{"compound": "Nb8As7P", "space_group": "P1", "method": "PET-OMAD-S (machine-learned potential)", "volume per atom [A^3/atom]": 17.0}